Calculated properties

## zinc-blende ZnSe [F-43m], Al on Zn's site next to Li on Zn's site, charge 0, Cs symmetry
HSE06 at r2SCAN's lattice results
average Li–Se bond length (4 bonds of the defect Li, 64-site supercell, single k-point): 2.461 Å
average Al–Se bond length (4 bonds of the defect Al, 64-site supercell, single k-point): 2.403 Å